{"formula": "ordered CsHgBrI0.5Cl1.5", "sg": "Pm", "xc": "DFT (LDA)", "remark": "doubtful: it includes the strain energy of another functional's geometry", "energy of mixing from CsHgBrI2 and CsHgBrCl2 in the P21/m structure [meV/atom]": 3.941}
{"formula": "ordered CsHgBrI1.5Cl0.5", "sg": "Pm", "xc": "DFT-HSE06", "remark": "doubtful: it relaxed to a cell whose proportions differ from the given one's by over 8%", "energy of mixing from CsHgBrI2 and CsHgBrCl2 in the P21/m structure [meV/atom]": 2.473}